formula, space group, case, theory, remark, substitution energy [eV]
InAgAu, #156, "Pb-on-In substitution (site 4 of 4), 1/16 substitution", PET-OMat-S (machine-learned potential), -, 0.39
CsCl-type InRh, #221, "Ta-on-Rh substitution, 1/16 substitution", PBEsol, -, 2.34
Ta2MoMn, P4/mmm, "Nb substituting for Ta, 1 in 16", r2SCAN+SOC, -, 0.23
MoOCl4, I4, "F substituting for O, 1 in 4", HSE06+D3(BJ), doubtful: it includes the strain energy of another functional's geometry, -0.14
SrSnF6, R-3, "Ga substituting for Sn, 1 in 4", HSE06, doubtful: it includes the strain energy of another functional's geometry, 4.02
tetragonal WBaO₄, -, "Zr-on-Ba substitution, 1/4 substitution", PBEsol, doubtful, 3.47
Ni₉Hf₂Mg, #12, "Cu-on-Ni substitution (site 2 of 3), 1/27 substitution", MACE-MPA-0 (machine-learned potential), -, -0.08
Nb3Si2, P4/mbm, "Ca substituting for Nb (6-fold site), 1 in 18", rMS-RPBEl, doubtful: it includes the strain energy of another functional's geometry, 2.03
Si, Ia-3, "Bi substituting for Si, 1 in 64", PBEsol, -, 1.26
Cr₃Mo₄, #139, "W-on-Cr substitution (8-fold site), 1/15 substitution", rMS-RPBEl, doubtful: it includes the strain energy of another functional's geometry, -0.07
GeBiTe₃, #2, "Al-on-Ge substitution, 1/6 substitution", HSE06, -, -1.38
hexagonal GeSb₄Te₇, #164, "Cd-on-Sb substitution (site 1 of 2), 1/16 substitution", HSE06, doubtful: it includes the strain energy of another functional's geometry, -0.34